DFT results

K2PbO3 [Cmc21] by HSE06+D3 → calculated least direct gap 2.93 eV, calculated band gap with spin-orbit coupling 2.92 eV, density 5.22 g/cm³, energy above competing phases 45 meV/atom
BiGeTe3 [R-3] by DFT-HSE06 → calculated least direct gap 1.01 eV, calculated band gap with spin-orbit coupling 0.34 eV